With DFT (PBEsol), we obtain for ordered CuIn$_{0.5}$Al$_{0.5}$O$_{2}$ (C2/m, no. 12) (remark: doubtful) a direction-averaged hole mass m$_{h}$ (harmonic mean) of 2.833 mₑ.
Calculations on ordered AgCl$_{0.6}$I$_{0.4}$ (Immm, no. 71) with DFT (PBEsol) yield a maximum distance from Cl to its first-shell neighbors of 2.859 Å.
With LAK, we obtain for KYTi$_{2}$O$_{6}$ (Amm2, no. 38) (constrained to the KYHf$_{2}$O$_{6}$ lattice) a direction-averaged hole mass m$_{h}$ (harmonic mean) of 1.621 mₑ.
With PBE+D3(BJ), we obtain for β-Si$_{3}$N$_{4}$ (P6$_{3}$/m, no. 176) (input structure in space group P63/m) (remark: doubtful: it includes the strain energy of another functional's geometry) an energy relative to the I-43d phase of -74.29 meV/atom.
With DFT (PBE), we obtain for La2ScTaO7 (Cmmm) (on the lattice of La2YTaO7) a computed minimum direct band gap of 2.702 eV.
With PBEsol+D3(BJ), we obtain for In$_{4}$N$_{2}$PAs (Pm, no. 6) a mean density of states in a window of roughly ±0.2 eV centred on E$_{F}$ of 0.159 states/eV per atom.
Calculations on LiTi$_{8}$O$_{13}$ (R-3, no. 148) with CHGNet 0.3.0 (machine-learned potential) yield a V/N of 11.1 Å3/atom.
With SevenNet-0 (machine-learned potential), we obtain for Hf$_{3}$V$_{2}$N$_{5}$ (R-3m, no. 166) a V/N of 10.3 Å3/atom.